Calculated properties

Within GW (G0W0 from PBEsol), cubic trilithium antimonide (+2.4% isotropic strain within the (111) plane) is found to have a theoretical band gap E_g of 1.2 eV. Experiment gives unstrained Li3Sb (β, Fm-3m) a band gap of 1.25 eV.